DFT results

Q: What does harmonic transition-state theory on RPBE//rev-vdW-DF2 give for the reaction Ru(CH2CHCHCH2)(PhEt)* → Ru(CH2CHCHCH)(PhEt)* + H* on Ru(0001) precovered with 1.3 PhEt per nm² (1.59 nm² cell, PhEt: ethylbenzene) (remark: may be too fast, as any rise to the separated fragments isn't counted; the reactant is unbound in this method, so this means little)?
A: The decadic logarithm of the forward rate coefficient in s⁻¹ at 200 °C is 7.5, the decadic logarithm of the forward rate coefficient in s⁻¹ at 300 °C is 8.4 and the decadic logarithm of the forward rate coefficient in s⁻¹ at 400 °C is 9.0.

Task: estimate the harmonic transition-state theory on rev-vdW-DF2 result for the loss of one Br atom from adsorbed MoO2Br2 to the Mo(110) surface, leaving MoO2Br* and Br*, at a NH precoverage of 7.1 per nm² (1.12 nm² surface supercell) (remark: this method missed its lab check on clean surfaces' barriers; the layer rearranges into a higher form than its reference, and a lower one may exist; the layer has a lower arrangement that the search missed; the search may have missed a lower arrangement of the layer; may be too fast, as any rise to the separated fragments isn't counted).
Answer: decadic logarithm of the forward rate coefficient in s⁻¹ at 200 °C 6.3, decadic logarithm of the forward rate coefficient in s⁻¹ at 300 °C 7.3 and decadic logarithm of the forward rate coefficient in s⁻¹ at 400 °C 8.1

Task: estimate the harmonic transition-state theory on r2SCAN+rVV10//rev-vdW-DF2 result for the surface reaction NH(ads) → H(ads) + N(ads) on Ir(111) (remark: the same calculation in rev-vdW-DF2 missed its lab check on barriers).
Answer: decadic logarithm of the forward rate coefficient in s⁻¹ at 200 °C 2.0, decadic logarithm of the forward rate coefficient in s⁻¹ at 300 °C 4.0, decadic logarithm of the forward rate coefficient in s⁻¹ at 400 °C 5.4 and log10 k_b (s⁻¹ per site, unit coverages) at 300 °C 3.9

Task: estimate the harmonic transition-state theory on r2SCAN+rVV10//rev-vdW-DF2 result for Rh(CH2CHCH2)2(CH2CHCH)(ads) → Rh(CH2CHCH2)2(ads) + CH2CHCH(ads) on Rh(211) (remark: the same calculation in rev-vdW-DF2 missed its lab check on barriers; the saddle is mainly another motion than the bond's breaking; the slab's lower magnetic state isn't used).
Answer: decadic logarithm of the forward rate coefficient in s⁻¹ at 200 °C 11.3, decadic logarithm of the forward rate coefficient in s⁻¹ at 300 °C 11.6, decadic logarithm of the forward rate coefficient in s⁻¹ at 400 °C 11.8 and log10 k_b (s⁻¹ per site, unit coverages) at 300 °C 6.7